Simulation summary

HSE06 + one-dimensional multiphonon theory predicts that the fluorine-chlorine pair (F_i–Cl_C) in 4H-silicon carbide (at the h site of C, total magnetic moment 0 μ_B for q = 0 and 1 μ_B for q = -1, metastable configuration for q = 0) (remark: a lower electronic state was found; such values missed their lab check badly, and real capture can be far faster) has a direct non-radiative multiphonon capture cross-section for electrons at 300 K, defect initially in charge state 0 of 3.6e-16 cm², a direct non-radiative multiphonon capture cross-section for electrons at 150 K, defect initially in charge state 0 of 4.5e-16 cm², a direct non-radiative multiphonon capture cross-section for electrons at 450 K, defect initially in charge state 0 of 3.4e-16 cm², a direct multiphonon electron capture coefficient at 300 K for the defect in charge state 0 of 7.2e-09 cm³/s and a thermal activation energy of σn near 300 K, electron capture at q = 0 of -0.01 eV.
r2SCAN+rVV10 predicts that the reaction AsH3(g) → AsH2* + H* (dissociative adsorption; AsH2 goes to the Ga atom and H to the Sb atom) at two bonded surface atoms (bare Ga and bare Sb) on clean GaAs(110) (1.35 nm² cell) has a net charge of the reacting Sb atom from Bader analysis of the transition state of -0.17 e, a net charge of the reacting Ga atom from Bader analysis of the transition state of 0.69 e, a net charge of the reacting As atom from Bader analysis of the transition state of 0.39 e and a net charge of the reacting H atom from Bader analysis of the transition state of -0.23 e.
transition-state theory on ωB97M-V//r2SCAN+rVV10 gives the reaction Cl* + H* → HCl(g) (recombinative desorption) at two bonded surface atoms (In-Cl and As-H) on InAs (110) surface, otherwise clean (lateral cell area of 1.57 nm²) (remark: r2SCAN+rVV10 missed its lab check on barriers) a base-10 logarithm of the barrier-crossing rate constant in s⁻¹ at 400 °C of 2.0, a base-10 logarithm of the barrier-crossing rate constant in s⁻¹ at 550 °C of 4.0 and a base-10 logarithm of the barrier-crossing rate constant in s⁻¹ at 700 °C of 5.4.
r2SCAN meta-GGA gives a Zn atom (bonded to 4 O; 3.56 Å from the defect) at an O vacancy holding one H (charge +1; as H on metal; the missing O was bonded to 5 Zn; nearest metals Zn at 1.9 Å, Zn at 2.3 Å, Zn at 2.3 Å, Zn at 2.4 Å and Zn at 2.7 Å) in amorphous Ga-Zn-O with Ga:Zn = 1:5 (remark: such values missed their lab check; a learned potential made the glass) a C_Q(⁶⁷Zn) of -21.6 MHz and an EFG asymmetry parameter η of 0.45.